Calculated properties

Compound & Symmetry & System & Theory & Remark & Result \\
\hline
A-type Gd₂O₃ & - & (11-20) biaxial strain, ε∥ = +1.6%, ε⊥ = 0 & DFT (PBEsol) & - & net spin moment 2.80 μ_B/atom \\
ReCl6 & P-31m & - & DFT-LDA & doubtful: the smearing may have much effect on the result & net spin moment 0.00 μ_B/atom \\
Ba2PbGeO6 & P4/mmm & - & SevenNet-l3i5 (machine-learned potential) & - & c44 70.73 GPa; ν_VRH 0.225; vL (polycrystal) 5.303 km/s; isotropic aggregate VS 3.158 km/s; θD from the mean sound velocity 425.2 K \\
Rb₂Ag₂HfTe₄ (rubidium silver hafnium telluride) & C2/m & under biaxial strain of +1% in the (001) plane & ωB97X & - & computed direct band gap 4.928 eV \\